Calculated properties

We ran HSE06 ΔSCF on r2SCAN geometries on a Zn atom (neighbours O at 1.88, 1.96, 1.99 and 2.03 Å; nearest metal Zn at 2.73 Å) in underdense amorphous InGaZnO4 of density 4.75 g/cm³ (defect-free, melt-quenched sample 6) (remark: not checked against measurements; a learned potential made the glass) and found that its Zn 2p chemical shift in binding energy, referenced to the average of all Zn sites in the defect-free film is -0.29 eV.